Within HSE06 ΔSCF on r2SCAN geometries, the nearest metal to an H on metal at an O vacancy holding one H (charge +1) in amorphous In-Ga-Zn-O (In:Ga:Zn = 5:1:3) (remark: not checked against measurements; a learned potential made the glass; some sites include a lasting rearrangement of the glass) is found to have a 1σ scatter in ΔEB(Zn 2p) over 6 sites where the atom is Zn of 0.21 eV.